Calculated properties

formula	system	theory	remark	N↑ − N↓ summed over all Cd atoms [electrons]	N↑ − N↓ summed over all Hf atoms [electrons]	N↑ − N↓ summed over all O atoms [electrons]
monoclinic HfO2	cadmium incorporated on the hafnium sublattice (Cd_{Hf}), spin-1/2 center with charge -1 and roughly C1 symmetry	r2SCAN on HSE06 geometries	this charge is never the stable one	0.03	-0.03	1.00